DFT results

aminated (001)-oriented monoclinic HfO2 with surface densities of 3.8 nm⁻² for bridging NH2 and 3.8 nm⁻² for bridging OH, O atom (in C7H5CoO2; bonded to C, and to 2 Hf of the surface) of reacted CoCp(CO)2 (turned into C7H7CoNO2 (with NH2 from the slab, on Hf)), coverage = 0.95/nm2 by r2SCAN ΔSCF on r2SCAN+rVV10 geometries (remark: not checked against measurements; the surface is metastable, as it has a lower form; other products may be lower; less sure, as electrons probably drifted into a level that the hole pulls down) → core-level O 1s binding-energy shift (relative to O bonded to C in gaseous CoCp(CO)2) -2.68 eV, final-state (screening) part of the O 1s shift (relative to O bonded to C in gaseous CoCp(CO)2) -1.30 eV
amorphous indium gallium zinc oxide with an atomic ratio of In:Ga:Zn = 4:1:1, O atom (of those within 4 Å) whose 1s level changes most at an O vacancy holding two H (charge 0) by HSE06 ΔSCF on r2SCAN geometries (remark: not checked against measurements; a learned potential made the glass; some sites include a lasting rearrangement of the glass) → mean O 1s core-level binding-energy shift over 7 sites (relative to the O mean in the defect-free film) 0.14 eV, XPS binding-energy shift of O 1s from the oxygen average in the defect-free film (lowest value among 7 sites) -0.21 eV, shift in O 1s core-electron binding energy (ΔCEBE) from the O average of the film without defects, maximum of 7 sites 0.78 eV, 1σ spread of the O 1s core-level binding-energy shift over 7 sites 0.33 eV
amorphous Ga2O3, O atom (neighbours Ga at 1.87 Å (which has 4 O), Ga at 1.88 Å (4 O), Ga at 1.91 Å (4 O); 2.2 Å from the defect) at an O vacancy holding one H (charge +1; as H on metal; the missing O was bonded to 3 Ga; nearest metals Ga at 2.0 Å, Ga at 2.0 Å, Ga at 2.2 Å, Ga at 3.1 Å and Ga at 3.3 Å) by LAK ΔSCF on r2SCAN geometries (remark: not checked against measurements; a learned potential made the glass; without the cell's charged background, about 0.2 eV higher per unit of positive charge) → O 1s core-level binding energy shift relative to the O average in the defect-free film 0.87 eV
amorphous In-Ga oxide (In:Ga = 1:2), O atom (of a hydroxyl; neighbours Ga at 1.94 Å (which has 4 O), In at 2.13 Å (6 O); H at 0.984 Å; 0.98 Å from the defect) at interstitial H (charge -1; as a hydroxyl; nearest metals Ga at 2.5 Å, In at 2.6 Å, Ga at 2.8 Å, In at 2.9 Å and Ga at 2.9 Å) by HSE06 ΔSCF on r2SCAN geometries (remark: a learned potential made the glass; metals trap two of the electrons, and in HSE06 such forms are almost never as stable as charge +1; includes a lasting rearrangement of the glass; without the cell's charged background, about 0.2 eV higher per unit of positive charge) → O 1s core-level binding energy shift relative to the O average in the defect-free film 0.50 eV
amorphous indium gallium zinc oxide with an atomic ratio of In:Ga:Zn = 2:1:3, random atom, defect-free by LAK ΔSCF on r2SCAN geometries (remark: not checked against measurements; a learned potential made the glass) → mean shift in O 1s core-electron binding energy (ΔCEBE) across the 5 sites whose first coordination shell is 2 In, 1 Ga and 1 Zn, measured from the O average in the defect-free film 0.09 eV, average O 1s BE shift for the 8 sites with 2 In and 2 Zn nearest neighbors (vs. the O mean in the defect-free film) -0.07 eV, average O 1s BE shift for the 6 sites with 3 In and 1 Zn nearest neighbors (vs. the O mean in the defect-free film) -0.15 eV, mean shift in O 1s core-electron binding energy (ΔCEBE) across the 4 sites whose first coordination shell is 1 In, 1 Ga and 1 Zn, measured from the O average in the defect-free film 0.07 eV, mean shift in O 1s core-electron binding energy (ΔCEBE) across the 11 sites whose first coordination shell is 1 In, 1 Ga and 2 Zn, measured from the O average in the defect-free film 0.21 eV, average O 1s BE shift for the 4 sites with 1 In and 3 Zn nearest neighbors (vs. the O mean in the defect-free film) -0.31 eV
SiO2 film on (1-100)-oriented 4H-SiC, O atom (bonded to 1 C at 1.13 Å; bonded to the added C; 2.1 Å into the amorphous SiO2 from the interface) at interstitial C (charge 0; 1.0 Å into the amorphous SiO2 from the interface) in a stack by HSE06 ΔSCF (remark: atoms' shifts narrowly missed their lab check; one small model of the interface; includes a wider rearrangement of the stack; atoms move off their sites) → defect-induced shift in the O 1s binding energy of the same atom 2.76 eV
orthorhombic HfO2(100) on amorphous Al2O3, O atom (bonded to 2 Al at 1.73 to 1.83 Å and 1 Hf at 2.15 Å; 0.6 Å into the amorphous Al2O3 from the interface) in a stack by PBEsol ΔSCF on HSE06 geometries (remark: atoms' shifts narrowly missed their lab check; one small model of the interface) → O 1s binding energy shift relative to the average inside the amorphous Al2O3 -0.67 eV, initial-state O 1s CLS (vs. a-Al2O3 interior average) -0.27 eV, final-state term of ΔE_B(O 1s) relative to the mean line inside the a-Al2O3 -0.40 eV
hexagonal La2O3 (P-3m1), Si on La's site next to interstitial H, charge -2, atom: O with 3 La at 2.28 to 2.33 Å, 3.5 Å from the defect by r2SCAN ΔSCF (remark: such values missed their lab check) → O 1s XPS chemical shift vs. the equivalent site in the defect-free crystal -0.61 eV, O 1s core-level shift with respect to the site-averaged pristine bulk value -0.48 eV, initial-state term of ΔE_B(O 1s) (defective minus perfect crystal, same site) -0.52 eV, final-state contribution to the O 1s core-level shift relative to the same site in the perfect crystal -0.09 eV
amorphous SiO2 surface with Si-CH3 species at an areal density of 4.1 nm⁻², O atom (in a molecule with no bond to the surface; bonded to C and Si; one of 3 alike) of intact adsorbed (3-aminopropyl)triethoxysilane, coverage = 0.69/nm2 by r2SCAN ΔSCF on r2SCAN+rVV10 geometries (remark: not checked against measurements; one small patch, and a learned potential made the glass) → core-level O 1s binding-energy shift (relative to O bonded to C and Si in gaseous APTES) -0.37 eV, initial-state part of the O 1s shift (relative to O bonded to C and Si in gaseous APTES) 0.22 eV
amorphous oxide of Ga and Zn in the atomic ratio 1:5, O atom (of those within 4 Å) whose 1s level changes most at an O vacancy (charge +2) by LAK ΔSCF on r2SCAN geometries (remark: not checked against measurements; a learned potential made the glass; without the cell's charged background, about 0.2 eV higher per unit of positive charge; some sites include a lasting rearrangement of the glass) → O 1s BE shift vs. the defect-free film's O mean (average of the 7 sites with 4 Zn as bonded neighbors) 0.50 eV
amorphous In-Ga oxide (In:Ga = 1:5), O atom (neighbours Ga at 1.80 Å (which has 4 O), Ga at 1.92 Å (5 O), In at 2.10 Å (5 O); 2.4 Å from the defect) at an O vacancy holding one H (charge -1; as H on metal; the missing O was bonded to 1 In and 2 Ga; nearest metals Ga at 1.6 Å, In at 1.7 Å, Ga at 2.2 Å, Ga at 3.3 Å and In at 3.4 Å) by r2SCAN ΔSCF (remark: not checked against measurements; a learned potential made the glass; metals trap two of the electrons, and in HSE06 such forms are almost never as stable as charge +1; includes a lasting rearrangement of the glass; without the cell's charged background, about 0.2 eV higher per unit of positive charge) → O 1s core-level binding energy shift relative to the O average in the defect-free film -0.54 eV
amorphous In-Ga oxide (In:Ga = 2:1), O atom (of a hydroxyl; neighbours Ga at 1.86 Å (which has 5 O), Ga at 1.96 Å (6 O); H at 1.014 Å; 1.01 Å from the defect) at an O vacancy holding two H (charge +2; as one H on metal and a hydroxyl; the missing O was bonded to 1 In and 2 Ga; nearest metals Ga at 1.8 Å, Ga at 2.0 Å, In at 2.6 Å, In at 3.3 Å and In at 3.3 Å) by r2SCAN ΔSCF (remark: a learned potential made the glass; includes a lasting rearrangement of the glass; without the cell's charged background, about 0.2 eV higher per unit of positive charge) → O 1s core-level binding energy shift relative to the O average in the defect-free film 1.29 eV
amorphous oxide of In and Zn in the atomic ratio 1:2, O atom (neighbours Zn at 2.02 Å (which has 5 O), Zn at 2.06 Å (4 O), In at 2.38 Å (6 O), In at 2.41 Å (6 O), In at 2.42 Å (6 O)), melt-quench model no. 4, without defects by HSE06 ΔSCF on r2SCAN geometries (remark: not checked against measurements; a learned potential made the glass) → O 1s core-level binding energy shift relative to the O average in the defect-free film 0.00 eV
hydroxylated monoclinic ZrO2(001) surface (7.5 bridging OH/nm²), O atom (in C5H7O2; bonded to C; accepting 2 H bonds from O) of reacted acetylacetone (enol) (split into C5H7O2 (on Zr) and H (on O)), coverage = 0.93/nm2 by r2SCAN ΔSCF on r2SCAN+rVV10 geometries (remark: not checked against measurements; other products may be lower) → O 1s binding energy minus that of O bonded to C in gaseous acetylacetone -1.16 eV, initial-state part of the O 1s shift (relative to O bonded to C in gaseous Hacac) 0.12 eV, final-state part of the O 1s core-level shift relative to O bonded to C in gas-phase Hacac -1.28 eV
amorphous oxide of Ga and Zn in the atomic ratio 5:1, O atom (neighbours Ga at 1.80 Å (which has 4 O), Ga at 1.81 Å (4 O); 3.35 Å from the defect) at an O vacancy (charge 0; the missing O was bonded to 3 Ga; nearest metals Ga at 1.5 Å, Ga at 1.7 Å, Ga at 2.4 Å, Ga at 3.1 Å and Ga at 3.4 Å) by r2SCAN ΔSCF (remark: not checked against measurements; a learned potential made the glass) → O 1s core-level binding energy shift relative to the O average in the defect-free film -0.81 eV
amorphous indium gallium zinc oxide with an atomic ratio of In:Ga:Zn = 5:1:3, O atom (neighbours Zn at 2.02 Å (which has 5 O), In at 2.03 Å (5 O), In at 2.05 Å (6 O)), melt-quench model no. 5, without defects by LAK ΔSCF on r2SCAN geometries (remark: not checked against measurements; a learned potential made the glass) → O 1s core-level binding energy shift relative to the O average in the defect-free film -0.39 eV